Computed values

Calculations on cubic FeSeS [#198] with HSE06 yield a computed band gap of 1.78 eV.

Calculations on rhombohedral ordered Mg₀.₈Zn₀.₂Se [#160] with HSE06 yield a computed band gap of 3.05 eV.

Calculations on monoclinic Na₁₂Bi₄O₁₁ [#8] with HSE06 yield a computed band gap of 1.79 eV.

Calculations on monoclinic CuGeSiAs₃ [#9] with HSE06 yield a computed band gap of 0.48 eV.

With r2SCAN+rVV10, we obtain for cubic Na₂Sn₂S₃ [#199] a computed band gap of 1.26 eV.

With r2SCAN, we obtain for monoclinic KCa₃Al₃Ge₃O₁₄ [#8] a computed band gap of 3.96 eV.

Calculations on orthorhombic Ti₃TaFe₂NiIrAs₄ [#25] with HSE06 yield a computed band gap of 1.06 eV.

Calculations on monoclinic TiSn₃O₈ [#7] with HSE06 yield a computed band gap of 3.31 eV.